Simulation summary

amorphous SiO2 with 4.1 F per nm², etch step (*O)SiF3 + F(g) → *O• + SiF4(g) (F• breaking the last Si-O back bond, from the Si side; once the site has reacted with 1 HF), at a site where one Si atom starts bonded to F at 1.56, F at 1.56, F at 1.57, O at 1.60 Å, 1.45 nm² cell by transition-state theory on HSE06-D3(BJ)//r2SCAN+rVV10 with a CCSD(T) cluster correction (remark: this method missed its lab check on barriers; one patch of a glass that a learned potential made; one site of one small amorphous model; semilocal DFT tends to lower or remove radicals' barriers; the surface is metastable, as it has a lower form) -> log10 of the reaction rate per free site (s⁻¹) from the gas at 1 Torr and 25 °C -0.4, log10 of the reaction rate per free site (s⁻¹) from the gas at 1 Torr and 250 °C 1.6, log10 of the reaction rate per free site (s⁻¹) from the gas at 1 Torr and 600 °C 2.7
NH2/NH-bearing β-Si3N4(0001) (6.0 and 6.0 per nm² respectively) after 4.0 exchanges per nm² of NH2 for F, one impact of a neutral 50 eV Ar atom, incident along the normal, aimed at a point 0.1 Å from the highest Si atom, on a line that passes 0.54 Å from H 0.8 Å above the top and 0.95 Å from N at the top, slab at 0 K, at the moment of the greatest force on the projectile by RPBE on r2SCAN geometries (remark: not checked against measurements; one trajectory, not a mean) -> potential energy relative to the slab at rest and the projectile at infinity 23.49 eV
CuAu-I ordered InGaAs2 (P-4m2), silver replacing gallium, ordered alloy, ground-state structure in each charge state by r2SCAN meta-GGA (remark: not checked against measurements) -> minimum eigenvalue of the elastic dipole tensor P(q = -2), electron chemical potential at the VBM (positive for a defect that expands the host) 1.7 eV, intermediate principal double-force moment of the defect (elastic dipole, positive = expansive), charge -2, Fermi level at the top of the valence band 1.7 eV, highest principal component of the elastic dipole tensor, P_max (charge state -2, Fermi level at the valence band maximum, positive for expansion of the host) 5.4 eV
clean Mo(110) surface, band of the symmetric stretch of H bonded to Mo and Si (mixed with the antisymmetric stretch of H bonded to Mo and Si; 2 modes per cell) at the reacting site before the step SiH2Cl* → SiH2* + Cl* (earlier: SiH2Cl2 dissociates at its bond to Cl), 1.1 nm² surface cell by r2SCAN+rVV10 (remark: not checked against measurements) -> infrared band strength per cell for out-of-plane polarisation 35 km/mol